Calculated properties

formula & symmetry & system & theory & remark & result & observed \\
\hline
AlZnSc$_2$ & P4/mmm, tetragonal & +3% equibiaxial strain in (110) & HSE06 hybrid DFT & - & wavenumber of the lowest-lying optical phonon at the Brillouin zone centre (negative if imaginary) 139.8 cm⁻¹ & - \\
ZrCuGaAl & Pmmm & - & HSE06 hybrid DFT & - & density of states within about 0.2 eV of the Fermi energy 0.268 states/eV per atom; average v$_F$ 7.445 10⁵ m/s; shear modulus (VRH average) 74.76 GPa; polycrystalline Young's modulus (Hill) 184.5 GPa; Hill-averaged Poisson ratio 0.234; longitudinal wave velocity of the polycrystalline aggregate 5.792 km s⁻¹ & - \\
CdZn$_3$Mg$_2$Se$_4$Te$_2$ & Cm, monoclinic & - & GGA-PBEsol & - & computed E$_{gap}$ 0.4 eV & - \\
ZnMgNa$_2$SbAs & Pmm2, orthorhombic & - & AM05 & - & average volume per atom 24 Å³ per atom & - \\
tetragonal perovskite potassium niobate & - & -4.5% uniaxial deformation along [001] & PET-MAD-S 1.6 (machine-learned potential) & - & wavenumber of the lowest-lying optical phonon at the Brillouin zone centre (negative if imaginary) -220.7 cm⁻¹ & - \\
Zn$_4$CdO$_5$ & R3m, rhombohedral & - & GGA-PBEsol & - & average volume per atom 13 Å³ per atom & - \\
AlAgHg$_2$Te$_4$ & I$\bar{4}$2m, tetragonal & - & r2SCAN meta-GGA & - & c$_{13}$ 37.26 GPa; c$_{33}$ 53.97 GPa; c$_{44}$ 21.97 GPa; Hill-averaged Poisson ratio 0.339; longitudinal wave velocity of the polycrystalline aggregate 3.120 km s⁻¹; transverse wave speed c$_T$ in a polycrystalline solid 1.538 km s⁻¹ & - \\
Sn2ClF5 & I4mm & - & DFT-LDA & - & average volume per atom 21 Å³ per atom & - \\
Sn$_2$HfSc$_3$N$_2$ & P3m1, trigonal & - & MS2 & - & formation enthalpy -1.3 eV per atom & - \\
IBr (iodine monobromide) & Cmcm, orthorhombic & - & optB86b-vdW & doubtful: it relaxed to a cell whose proportions differ from the given one's by over 8%; without LO-TO splitting & highest-frequency Γ mode without LO–TO splitting 179 cm⁻¹ & - \\
NbF$_4$ (niobium tetrafluoride) & I4/mmm, tetragonal & -1% uniaxial deformation along [100] & r2SCAN+rVV10 & without LO-TO splitting & highest-frequency Γ mode without LO–TO splitting 619 cm⁻¹ & - \\
CdTe (cadmium telluride) & Pmmn, orthorhombic & - & GGA-PBEsol & - & wavenumber of the lowest-lying optical phonon at the Brillouin zone centre (negative if imaginary) 22.41 cm⁻¹; mean κ$_{lat}$ (T = 300 K) 1.195 W/(m K); κ$_l$,avg (300 K, no isotope scattering) 1.202 W/(m K) & CdTe (zincblende, F-43m): thermal conductivity 0.06 W/(cm K) \\